{"formula": "A15 V3Sb", "case": "As replacing Sb (As_Sb), site fraction 1/8", "xc": "PBEsol+DMFT", "largest screened d-shell local moment in the paramagnetic phase [Bohr magnetons]": 0.170, "largest instantaneous d-shell magnetic moment [Bohr magnetons]": 1.908}
{"formula": "LaCoC", "sg": "P42/mmc", "case": "neutral interstitial H (H_i), 24 atoms per supercell", "xc": "PBEsol+DMFT", "largest screened d-shell local moment in the paramagnetic phase [Bohr magnetons]": 0.794, "largest instantaneous d-shell magnetic moment [Bohr magnetons]": 1.562}